DFT results

Crystal, Theory, Remark, Bond dissociation energy (BDE) at 0 K [eV]
the gas-phase dissociation GeH3(SiH3) → GeH3 + SiH3, r²SCAN-D4//ωB97X-D3(BJ), not checked against measurements, 2.93
reaction GeS(g) → Ge(g) + S(g), r²SCAN-D4//ωB97X-D3(BJ), not checked against measurements; an atom's spin-orbit lowering may be too small, 5.70
gas-phase dissociation InH(NMe2)2 → In(NMe2)2 + H, B2GP-PLYP-D3(BJ)//ωB97X-D3(BJ), not checked against measurements, 2.86
gas-phase dissociation Hf(CH2Ph)Cl3 → HfCl3 + CH2Ph, r²SCAN-D4//ωB97X-D3(BJ), not checked against measurements, 2.80